| crystal | system | method | remark | transition level (+1/−1) below Ec [eV] |
|---|---|---|---|---|
| N on O's site in amorphous InGaZnO4 of low density (5.24 g/cm³) | at an O site originally bonded to Ga at 1.86 Å, Ga at 1.90 Å, Zn at 2.03 Å, Zn at 2.27 Å | r2SCAN | a learned potential made the glass; not checked against measurements, and a related check on crystals missed; the RPA puts such levels lower in energy; one site in one model; includes a lasting rearrangement of the glass | 1.23 |